## MnSnI4 in P2/c
r²SCAN+U+rVV10 results
barrier to sliding: 1.29 meV/Å²

## Ba2Ga in I4/mmm
vdW-DF3-opt2 results
barrier to sliding: 8.00 meV/Å²
barrier to sliding, at the harder gap if there are two: 8.00 meV/Å²

## K2Pt2Ge in P-3m1
optB86b-vdW results
barrier to sliding: 0.19 meV/Å²
barrier to sliding, at the harder gap if there are two: 0.19 meV/Å²

## Ta2PtSe7 in C2/m
r²SCAN+D4 results
barrier to sliding: 2.85 meV/Å²
barrier to sliding, at the harder gap if there are two: 2.85 meV/Å²

## Cu2RuO5 in I4mm
r²SCAN+U+rVV10 results
barrier to sliding: 2.26 meV/Å²

## Bi2MnTe4 in R-3m
r²SCAN+rVV10 results
barrier to sliding: 2.33 meV/Å²
barrier to sliding, at the harder gap if there are two: 2.33 meV/Å²

## Pb2Mn3O8 in C2/m
r²SCAN+U+rVV10 results
barrier to sliding: 18.44 meV/Å²
barrier to sliding, at the harder gap if there are two: 18.44 meV/Å²

## α-GeTe in R3m
r²SCAN+D4 results
barrier to sliding: 13.29 meV/Å²

## CrOF in Pmmn
r²SCAN results
barrier to sliding: 6.91 meV/Å²
barrier to sliding, at the harder gap if there are two: 6.91 meV/Å²

## 2H-MoSe2 in P6_3/mmc
r²SCAN+rVV10 results
barrier to sliding: 2.75 meV/Å²
barrier to sliding, at the harder gap if there are two: 2.75 meV/Å²

## NpI3 in Cmcm
r²SCAN+rVV10 results
barrier to sliding: 5.00 meV/Å²
barrier to sliding, at the harder gap if there are two: 5.00 meV/Å²

## SnAsTe3 in R3m
r²SCAN+D4 results
barrier to sliding: 1.48 meV/Å²
barrier to sliding, at the harder gap if there are two: 1.48 meV/Å²